First-principles data

compound; symmetry; functional; result
orthorhombic Ba₃Cu₂Al₉; Immm; r²SCAN; ρλ figure of merit along the worst transport axis 46.3 ×10⁻¹⁶ Ω m²
trigonal NaCaCuF₆; P-31c; r²SCAN; "magnetic moment at the Cu site 1.22 μ_B; magnetic moment at the F site 0.13 μ_B"
hexagonal ZrTiSbP; P-6m2; r²SCAN; "400–700 nm absorption cross section per volume of a sphere in water in the small-particle limit 12 μm²/μm³; 700–1350 nm absorption cross section per volume of a sphere in water in the small-particle limit 5.7 μm²/μm³"
monoclinic K₂PaNp₂Se₆; C2/m; r2SCAN+rVV10; "hull distance 23 meV atom⁻¹; cohesive energy per atom 4.91 eV per atom; density ρ 5.83 g/cm³; formation energy E_f calculated with spin–orbit coupling (SOC) -1.712 eV per atom"
triclinic KRuBr₅; P-1; r2SCAN+rVV10; "average K Bader charge 0.86 e; average Ru Bader charge 1.07 e; average Br Bader charge -0.39 e"
orthorhombic TiAu₄Al; Cmmm; r²SCAN; "shear modulus G 46.6 GPa; Young's modulus 128 GPa; Poisson's ratio 0.37; density ρ 14.4 g/cm³; bulk modulus 163 GPa; universal anisotropy 2.1"
Sr2ScZrO6; P21/c; r²SCAN; "ρλ figure of merit along the worst transport axis 43.8 ×10⁻¹⁶ Ω m²; degree of transport spin polarisation -100 %"
orthorhombic C₅H₉GdN₂O₈; C222₁; r2SCAN+rVV10; average spin moment per Gd atom including induced moments 7 μ_B